Calculated properties

We ran rev-vdW-DF2 on Ru(C$_{2}$H$_{5}$)Cl(CO)$_{3}$* dissociation to Ru(C$_{2}$H$_{4}$)Cl(CO)$_{3}$* + H* at the (0001) surface of ruthenium (remark: further bonds break past the saddle) and found that its C-H separation at the saddle point for the dissociating bond is 1.59 Å, its abs(ν$_{imag}$) at the TS, rigid slab is 922 1/cm, its total net Bader charge of the adsorbed species in the TS geometry is -1.13 e and its zero-point energy correction to the forward activation energy is -0.16 eV.